Computed values

formula; space group; case; method; result
HfSiC2; R3m; -; PBEsol; "lattice parameter along the a axis 3.281 angstrom; cell parameter along the c axis 16.68 angstrom; density 7.384 g/cm^3; mean nearest-neighbor separation 1.964 angstrom; minimum atomic pair distance r_min 1.891 angstrom"
TaNb3C4; Pm-3m; neutral niobium vacancy defect, supercell of 32 atoms; PBEsol; "mean outward relaxation of the nearest neighbours around the defect 0.008 angstrom; maximum host-atom displacement Δr_max 0.061 angstrom"
W2MoReSeS7; -; ultrathin sheet; PBEsol; "mean nearest-neighbor separation 2.398 angstrom; thickness t measured between outermost atomic centres 3.287 angstrom; lattice parameter along the a axis 3.179 angstrom; b lattice parameter 10.91 angstrom; mean S–neighbor distance (3 nearest neighbors) 2.393 angstrom; mean Se–neighbor distance (3 nearest neighbors) 2.521 angstrom"
Ca2Be4As3P; P1; silicon substitutional on arsenic (site 2 of 3), substituted fraction x = 1/15; r2SCAN; "lattice parameter along the a axis 3.837 angstrom; b lattice parameter 6.638 angstrom; cell parameter along the c axis 7.788 angstrom; doped-site bond distance d_avg, averaged over the 4 nearest neighbours 2.276 angstrom; volumetric strain based on volume per atom -0.102 %"